Calculated properties

TlBiSe2 (space group R-3m), on the lattice of TlBiS2; PBEsol; lowest Γ-point phonon frequency excluding acoustic modes (imaginary reported as negative) 58.53 1/cm
GeSi2 (space group C2/m), +1.2% uniaxial strain parallel to [100]; MACE-MPA-0 (machine-learned potential); lowest Γ-point phonon frequency excluding acoustic modes (imaginary reported as negative) 109.9 1/cm
Cd2CaAs2 (space group P-3m1), -1% biaxial strain parallel to (0001); SevenNet-0 (machine-learned potential); lowest Γ-point phonon frequency excluding acoustic modes (imaginary reported as negative) 57.78 1/cm
AlInO3 (space group R3c); PBEsol; lowest Γ-point phonon frequency excluding acoustic modes (imaginary reported as negative) 144.9 1/cm; mean electronic dielectric constant ε∞ 4.213
GaInPSb (space group Pmm2); r2SCAN; lowest Γ-point phonon frequency excluding acoustic modes (imaginary reported as negative) 62.27 1/cm
PbSi5N8 (space group I-4); PET-OMat-S (machine-learned potential); lowest Γ-point phonon frequency excluding acoustic modes (imaginary reported as negative) 126.0 1/cm
LiBr, 2D form, biaxial strain ε∥ = +0.8%; PET-OMat-S (machine-learned potential); lowest Γ-point phonon frequency excluding acoustic modes (imaginary reported as negative) 63.00 1/cm
TiAl2CaO6 (space group R32); PBE; lowest Γ-point phonon frequency excluding acoustic modes (imaginary reported as negative) -313.8 1/cm